## F on O's site in amorphous InGaZnO4, at an O site originally bonded to In at 2.05 Å, In at 2.06 Å, In at 2.12 Å
DD-PBE0 results
remark: a learned potential made the glass; not checked against measurements; one site in one model; includes a lasting rearrangement of the glass
(+/-) defect level below the bottom of the conduction band: -0.77 eV

## nitrogen substituting for oxygen in amorphous indium gallium oxide with In:Ga = 3:1, O site, originally CN = 3 with r(O–Ga) = 1.93, 1.93 Å and r(O–In) = 2.13 Å
HSE06 hybrid DFT results
remark: a learned potential made the glass; not checked against measurements, and a related check on crystals missed; the RPA puts such levels lower in energy; one site in one model
(+/-) defect level below the bottom of the conduction band: 0.36 eV

## N_O defect in a-In-Ga-Zn-O with a cation ratio of In:Ga:Zn = 2:3:1, where the removed O had bonds to Ga (1.86 Å), Zn (2.05 Å) and In (2.10 and 2.30 Å)
r2SCAN meta-GGA results
remark: a learned potential made the glass; not checked against measurements, and a related check on crystals missed; the RPA puts such levels lower in energy; one site in one model
(+/-) defect level below the bottom of the conduction band: 0.61 eV

## H interstitial in amorphous In<sub>2</sub>O<sub>3</sub>, 180-atom cell, configuration 3
HISS results
remark: a learned potential made the glass; not checked against measurements
energy below the CB edge at which the formation energies of the most stable +1 site and the most stable -1 site cross (hydride only for charge -1): -1.25 eV
E<sub>C</sub> − ε(+1/-1) with each charge state at its lowest-energy site: -0.45 eV